First-principles data

Fe₂ScZr (space group P4/mmm)
functional: r2SCAN meta-GGA
3d-projected local density of states at the Fermi level per eV per scandium atom: 0.66
4d-projected local density of states at the Fermi level per eV per zirconium atom: 0.55
3d-projected local density of states at the Fermi level per eV per iron atom: 1.26

F₈Na₆V (space group Fm-3m)
functional: r2SCAN+U
average volume per atom: 13 Å³ per atom